## bare RuAl(110) surface, C atom (bonded to H and 2 C, and to Ru of the surface; one of 2 alike) of intact adsorbed Pt(MeCp)Me3, surface coverage 1.00 nm⁻²
r²SCAN+rVV10 results
remark: partly dissociated, with a bond stretched by over 18%; at best metastable, as a reacted form is lower
bond distance R(C–H): 1.09 angstrom
d_min(C–C): 1.46 angstrom
maximum bond distance r_max(C–C): 1.48 angstrom
adsorbate–substrate bond distance d(C–Ru): 2.32 angstrom
height z (z = 0 at the top heavy atom of the adsorbate-free surface): 2.4 angstrom

## LuAuGe in P6_3mc, r2SCAN-relaxed structure
r²SCAN with spin–orbit coupling results
⟨vF⟩: 4.16 ×10⁵ m/s

## Si-doped t-ZrO2 (P42/nmc) with 6.25% cation substitution and 1.56% of O sites vacant, the vacancies left uncompensated, σ = 0, single SQS configuration, Zr30Si2O63
r2SCAN meta-GGA results
remark: not checked against measurements; the tetragonal cell is distorted, and is tetragonal only on average
mean electronic dielectric constant: 5.14

## single In adatom on 1L-MoS2
transition-state theory on HSE06//r²SCAN+rVV10 with r²SCAN+rVV10's prefactor results
remark: the same calculation in r2SCAN+rVV10 missed its lab check on barriers
adatom hop rate per path along the easy diffusion direction at 25 °C: 1.3e+10 s⁻¹
adatom hop rate per path along the easy diffusion direction at 100 °C: 3.5e+10 s⁻¹

## rutile GeO2, vacancy on O's site, defects of charge +2 at 1×10²⁰ cm⁻³, no scattering by free electrons or holes, mean over crystal directions
HSE06 (partly with r²SCAN force constants) + T-matrix and Boltzmann transport results
remark: the same calculation in r2SCAN missed its lab check on dopants that give free carriers; the defect's scattering is probably a little low; a lower structure may have been missed; this charge state may not be the stable one
drop in κ_lat at T = 300 K: 21 %
defect-induced thermal resistivity at 300 K: 5.1 m K/kW

## acetylacetone (enol) adsorbed on hydroxylated wurtzite ZnO(0001), with 5.6 bridging OH per nm², adsorbed as the whole molecule, 0.92 per square nanometre
r²SCAN+rVV10 results
remark: not checked against measurements; the slab has an unscreened polarization field; at best metastable, as a reacted form is lower in r2SCAN+rVV10; a bond of the surface opens
binding energy to the surface (negative if bound): -1.47 eV

## the gas-phase ligand exchange SiHCl3 + AlH(CH3)2 → SiH2Cl2 + Al(CH3)2Cl
transition-state theory with Eckart tunneling on CCSD(T)//ωB97X-D3(BJ) results
remark: not checked against measurements; overstated, as the saddle lies below the reactants
log10 rate constant (cm3 molecule-1 s-1, 100 °C, high-P limit): -15.9
log10 rate constant (cm3 molecule-1 s-1, 200 °C, high-P limit): -15.7
log10 rate constant (cm3 molecule-1 s-1, 300 °C, high-P limit): -15.5
log10 rate constant (cm3 molecule-1 s-1, 400 °C, high-P limit): -15.4

## W in Im-3m, step along [1-11] on the (110) surface, obtained from the unreconstructed stepped (5 4 -1) surface with single-layer steps and 11.6 Å terraces
RPBE on rescaled PBEsol geometries results
remark: the same calculation in r2SCAN+rVV10 missed its lab check
step formation energy E_step per unit cell along the step: 476 meV
E_step per unit length: 171.8 meV/Å